Calculated properties

MACE-MPA-0 (machine-learned potential) run on MnVO4 (P2_1/c), (010) plane strained biaxially by +1.6% finished: E_strain = 3.763 meV atom⁻¹, ⟨σ∥⟩ (tension positive) = 3.607 GPa
PET-OMat-S (machine-learned potential) run on Pb3ZrNb2O9 (P4/mmm), +1% biaxial strain in the (001) plane finished: E_strain = 2.875 meV atom⁻¹, ⟨σ∥⟩ (tension positive) = 3.183 GPa
PET-OMat-S (machine-learned potential) run on EuZn2Ge2 (P4/nmm), (110) plane strained biaxially by +3% finished: E_strain = 12.06 meV atom⁻¹, ⟨σ∥⟩ (tension positive) = 3.079 GPa
Tersoff (force field) run on Si7C (P-43m), (111) plane strained biaxially by +0.8% finished: E_strain = 1.679 meV atom⁻¹, ⟨σ∥⟩ (tension positive) = 1.950 GPa
rigid-ion Morse (force field) run on BaSrZr2O6 (R3m), +2.25% biaxial (0001) strain at constant perpendicular cell length (remark: doubtful) finished: E_strain = 17.90 meV atom⁻¹, ⟨σ∥⟩ (tension positive) = 8.261 GPa
GFN1-xTB (tight binding) run on Ga3AlAs4 (Amm2), under +2.25% shear between [100] and [010] finished: E_strain = 0.750 meV atom⁻¹, shear component of the stress tensor = 0.458 GPa
non-SCC DFTB (tight binding) run on SiO2 (P6322), +2.4% biaxial strain in the (0001) plane finished: E_strain = 3.268 meV atom⁻¹, ⟨σ∥⟩ (tension positive) = 1.464 GPa
PBEsol run on ZrSiS (zirconium silicon sulfide) (P4/nmm), (110) plane strained biaxially by -0.8% finished: E_strain = 2.551 meV atom⁻¹, ⟨σ∥⟩ (tension positive) = -2.798 GPa
PET-MAD-S 1.6 (machine-learned potential) run on InH2F (P4/mmm), (001) plane strained biaxially by -1% finished: E_strain = 1.473 meV atom⁻¹, ⟨σ∥⟩ (tension positive) = -1.618 GPa
MACE-MPA-0 (machine-learned potential) run on WMo7N8 (P3m1), +0.5% biaxial strain in the (0001) plane finished: E_strain = 0.829 meV atom⁻¹, ⟨σ∥⟩ (tension positive) = 2.563 GPa
LDA run on WO3 (P4/nmm), +1.6% biaxial strain in the (001) plane, other dimensions held finished: E_strain = 11.11 meV atom⁻¹, ⟨σ∥⟩ (tension positive) = 8.898 GPa
PBE run on HfZrN2 (Pmmn), +1% biaxial strain in the (001) plane finished: E_strain = 3.862 meV atom⁻¹, ⟨σ∥⟩ (tension positive) = 5.340 GPa
CHGNet 0.3.0 (machine-learned potential) run on orthorhombic-I HfO2 (Pbca), +1.6% biaxial strain in the (001) plane finished: E_strain = 6.615 meV atom⁻¹, ⟨σ∥⟩ (tension positive) = 5.487 GPa
r2SCAN run on LuF3 (lutetium(III) fluoride) (P-3m1), [0001] axis strained uniaxially by -1.2% finished: E_strain = 1.467 meV atom⁻¹, applied uniaxial stress (σ > 0 for tension) = -3.935 GPa
SevenNet-l3i5 (machine-learned potential) run on Ru2NiAl3 (Cmmm), (001) plane strained biaxially by +0.75% finished: E_strain = 1.280 meV atom⁻¹, ⟨σ∥⟩ (tension positive) = 2.040 GPa
PBE run on beta-gallium mononitride, (001) plane strained biaxially by +1.6% finished: E_strain = 4.523 meV atom⁻¹, ⟨σ∥⟩ (tension positive) = 3.718 GPa